DFT results

Zn2Li3SbO6 (131) (No. 12) by DFT-r2SCAN -> surface energy 0.93 J/m²
Ca2SrSb2 (0001) (No. 164) by DFT-r2SCAN -> surface energy 0.50 J/m²
Na2ZnSi2O6 (Fdd2), (131) surface by DFT-r2SCAN -> surface energy 1.13 J/m²
D022 Ni3Ta (001) (No. 139), without spin polarization by DFT-r2SCAN -> surface energy 2.79 J/m²
MnCo4Ge6 (I-42m) by DFT-r2SCAN -> cell volume per atom 14.4 Å³/atom
Mg3(BO3)F3 (P63/m) by DFT-HSE06 -> computed smallest direct band-gap energy E_g,dir 7.61 eV
Mg8Mn3O11 (R-3m) by r2SCAN+U -> computed bandgap 3.27 eV
Al7GaO12 (No. 148) by r2SCAN, Reuss's bound at 300 K -> bulk modulus (Reuss bound) at 300 K calculated with r²SCAN 243.9 GPa
TaCo3 (R-3m) by DFT-r2SCAN -> ΔH_f -0.08 eV atom⁻¹
thallium jarosite (TlFe3S2O14H6) by r2SCAN+U (remark: the magnetic order is undecided) -> magnetic moment 0.19 μB per atom
BaSb2Se4 (No. 14) by diffusion Monte Carlo on cohesion (with LDA's fixed nodes) -> DMC cohesive energy 3.39 eV atom⁻¹
Mn2BaF6 (No. 162) by r2SCAN+U -> rigidity modulus 18 GPa, elastic modulus 50 GPa
CuNaS2 (10-3) (No. 14) by r2SCAN+rVV10 (remark: perhaps lowered by a distortion) -> surface energy 0.47 J/m²
TcLiO4 (No. 82) by r2SCAN+rVV10 -> volumetric mass density 2.51 g/cm^3, signed distance to the hull of all other phases (positive above) 59 meV per atom, atomization energy per atom 5.02 eV atom⁻¹
ThBaSb2 (No. 166) by the RPA on the volume (on r2SCAN's orbitals) -> RPA atomic volume 36.87 Å³/atom
MoHfSb4 (No. 8) by HSEsol -> cell volume per atom 22.1 Å³/atom
Ir2GaO6 (No. 136) by DFT-r2SCAN (remark: the magnetic order is undecided) -> magnetic moment 0.00 μB per atom
IrRa2O5 (No. 62) by r2SCAN+rVV10 -> magnetic moment 0.00 μB per atom
InAuTe2 (No. 122) by r2SCAN with spin-orbit coupling -> electronic band gap (r2SCAN meta-GGA, SOC included) 0.00 eV
Cr2Ti4Ge5 (001) (No. 72), without spin polarization by DFT-PBEsol -> surface energy 1.81 J/m²
AgAsSe (010) (No. 62) by DFT-r2SCAN -> surface energy 0.33 J/m²
V2TiO6 (No. 136) by DFT-HSE06 -> ΔH_f -2.76 eV atom⁻¹
FeB-type CuY by derived from r2SCAN and from the RPA on formation and cohesion (on r2SCAN's orbitals) -> negative of the RPA formation enthalpy per unit volume 1.81 kJ/cm³
TiFe5 (P-3m1) by the RPA on formation and cohesion (on r2SCAN's orbitals) (remark: from hcp Ti) -> E_f (RPA) -0.048 eV atom⁻¹